First-principles data

When a neutral P-on-Cd antisite in Cd2AsP3 [C2] (24-atom cell, from the pure elements) is calculated with r2SCAN meta-GGA, the formation energy is 2.58 eV.

When ScInCu2O4(11-20) surface [P-3m1, #164] (t_film = 5.0 Å) is calculated with DFT (PBE), the calculated smallest direct gap is 0.549 eV.

When a neutral Nb vacancy (next to 3 C and 3 N) in Nb3CN2 [P-6m2] (24-atom cell, from the pure elements) is calculated with r2SCAN+D3(BJ), the formation energy is 4.52 eV.

We ran DFT (PBE) on neutral Hf_Sr in a sheet of HfSrSe6 (32-atom simulation cell) and found that its height between the outermost atoms is 8.581 Å, its mean outward shift of the defect site's first shell of neighbours is -0.268 Å and its largest shift of a host atom is 0.393 Å.

We ran DFT (PBE) on ordered Cd0.5Zn0.5Mo0.5W0.5O4 [P2, #3] (remark: doubtful) and found that its hole mass (harmonic mean over directions) is 1.103 m_e.

We ran DFT (PBEsol) on delafossite ScCuO2(10-10) surface [R-3m, #166] (t_film = 3.7 Å) and found that its surface energy is 2.16 J/m2.

When Al2CuCo(110) surface [P4/mmm, #123] (t_film = 10.2 Å) is calculated with DFT (PBE), the net magnetic moment is 0.11 μB/atom.

We ran HSE06@PBE on SrCl2(100) surface [Pnnm, #58] (t_film = 16.5 Å) and found that its calculated smallest direct gap is 6.383 eV. As measured, bulk SrCl2 (Fm-3m) has a band gap of 7.5 eV.

When NaRbHI(110) surface [P4mm, #99] (t_film = 9.2 Å) is calculated with PBE+D3(BJ), the calculated band gap is 3.10 eV.

We ran DFT (PBEsol) on rock-salt PbSe(110) surface [Fm-3m, #225] (t_film = 8.7 Å) and found that its calculated smallest direct gap is 1.178 eV. Measurements on bulk PbSe (rocksalt, Fm-3m) find a smallest direct gap of 0.29 eV (300 K, direct).

We ran GW (G0W0@PBE) on ordered In0.5Ga0.5S0.75Se0.25 [Pm, #6] and found that its calculated band gap is 1.81 eV.

When S_P (next to 3 Ta and 3 W) in MoWTaP3 [P3m1, #156] (substituted fraction x = 1/12) is calculated with DFT (PBEsol) (remark: doubtful: it includes the strain energy of another functional's geometry), the substitution energy is 0.46 eV.